Computed values

triclinic CF5NS2 in P-1, triclinic, +2% biaxial strain parallel to (100), zero out-of-plane strain
functional: r2SCAN+D3(BJ)
remark: doubtful: two programs disagree under rev-vdW-DF2
conduction-band effective mass: 3.51 m₀